Simulation summary

| formula | case | theory | remark | result |
|---|---|---|---|---|
| interstitial O near the interface of Al2SiO5 on GaN(0001) | 0.0 Å into the amorphous Al2SiO5 from interface 2, the N face, (000-1), of GaN against Al2SiO5, bonded to 1 Al + 3 Ga at charge +2, bonded to 1 Ga + 2 Si at charge -2, Fermi level at the VBM of GaN, against O2 molecules | HSE06 | one site in one model; not checked against measurements | formation energy (charge 0) -0.20 eV; formation energy (charge -1) 2.74 eV; formation energy (charge -2) 5.02 eV |
| SiH3 adsorbed on Si-terminated MnP-type RhSi(011) (axes b < a < c) precovered with 4.4 PF3 per nm² | surface cell area 1.58 nm² | r2SCAN+rVV10//rev-vdW-DF2 | the same calculation in rev-vdW-DF2 missed its lab check on clean surfaces | formation energy (against SiH4(g) and H2(g)) -0.61 eV |
| hydrogen-occupied oxygen vacancy (one H) in amorphous SnO2 | mean over sites, EF = E_CBM, vs. ½O2 and ½H2 | HSE06 (relaxed in HSE06) | a learned potential made the glass; not checked against measurements; some of its traps are shallow in r2SCAN, and may ionise in a larger cell; at some sites another trap is over 1 eV lower | formation energy (charge -1) 4.16 eV |
| Fe on Ga's site near the interface of amorphous Al2O3 on amorphous InGa3Zn2O8 | 0.4 Å into the amorphous InGa3Zn2O8 from interface 1, at a site bonded to 4 O, Fermi level at the VBM of amorphous InGa3Zn2O8, against bcc Fe and α-Ga | HSE06 | one site in one model; includes a wider rearrangement of the stack; not converged with the cell's size; an unsure charge correction; a hybrid's energy for a metal is a doubtful reference; not checked against measurements | formation energy (charge +3) -3.12 eV; formation energy (charge +2) -2.34 eV; formation energy (charge +1) -1.27 eV |